Calculated properties

When PbSbAsO6 in P312 is calculated with DFT (PBE), the hole mass (harmonic mean over directions) is 0.675 m_e, the shear modulus (Hill average) is 47.47 GPa, the Young's modulus (Hill average) is 123.4 GPa, the highest zone-centre vibration of the computed cell is 653.5 cm⁻¹, the energy of mixing from PbSb2O6 and PbAs2O6 in the P-31m structure is 12.95 meV/atom and the Poisson's ratio (Hill average) is 0.300. We ran DFT-LDA on Li3PSe3S in Cm and found that its hole mass (harmonic mean over directions) is 0.913 m_e, its shear modulus (Hill average) is 10.12 GPa, its Young's modulus (Hill average) is 27.59 GPa, its highest zone-centre vibration of the computed cell is 513.2 cm⁻¹, its energy of mixing from Li3PS4 and Li3PSe4 in the I-42m structure is 0.725 meV/atom and its Poisson's ratio (Hill average) is 0.363.